The Al 2p3/2 core level of AlWO4 (C2/m) was studied in r²SCAN+U, where its binding energy from the valence band top equals 74.03 eV.
The S 2p3/2 core level of stannite Cu2MnSnS4 (I-42m) was studied in hybrid DFT (HSE06), where its binding energy from the valence band top equals 161.22 eV.
Within r²SCAN+U, the O 1s core level of ilmenite-type NiTiO3 is found to have a binding energy from the valence band top of 528.06 eV.
Within DFT (r2SCAN), the Ba 3d core level of BaPdF4 (I4/mcm) (reference: barium, in space group 229) is found to have a binding energy from the valence band top of 779.07 eV, a binding energy shift of -1.43 eV, an initial state part of the shift of -4.10 eV and a screening part of the shift of 2.66 eV.
Within hybrid DFT (HSE06), the Ge 3d5/2 core level of GeSi7O16 (P3_121) is found to have a binding energy from the valence band top of 28.61 eV.
Within hybrid DFT (HSE06), the La 3d5/2 core level of La2MoO6 (I-42m) is found to have a binding energy from the valence band top of 826.88 eV.
The Si 2p core level of SiC (P63mc) (reference: silicon, in space group 227) was studied in DFT (r2SCAN), where its binding energy from the valence band top equals 99.12 eV, its binding energy shift equals 0.33 eV, its initial state part of the shift equals -0.48 eV and its screening part of the shift equals 0.82 eV.
The Cd 3d core level of Mg2CdS3 (Fdd2) (reference: cadmium, in space group 194) was studied in DFT (r2SCAN), where its binding energy from the valence band top equals 403.72 eV, its binding energy shift equals -1.48 eV, its initial state part of the shift equals -2.82 eV and its screening part of the shift equals 1.33 eV.
Within hybrid DFT (HSE06), the Ba 3d5/2 core level of ferroelectric BaAl2O4 is found to have a binding energy from the valence band top of 773.47 eV.
Within hybrid DFT (HSE06), the P 2p3/2 core level of Ga7AlP8 (F-43m) is found to have a binding energy from the valence band top of 127.90 eV.
The O 1s core level of ZnInAlO4 (Cmcm) was studied in hybrid DFT (HSE06), where its binding energy from the valence band top equals 527.24 eV.
Within DFT (r2SCAN), the Sb 3d core level of zinc-blende GaSb (reference: antimony, in space group 166) is found to have a binding energy from the valence band top of 527.80 eV, a binding energy shift of -0.40 eV, an initial state part of the shift of -0.76 eV and a screening part of the shift of 0.36 eV.